DFT results

SrHF [F-43m, cubic], (001) in-plane biaxial strain of -1.5% by LAK → calculated VBM–CBM gap 4.86 eV
Mn2CrO4 [C2/c, monoclinic] by DFT-PBEsol → calculated VBM–CBM gap 0.28 eV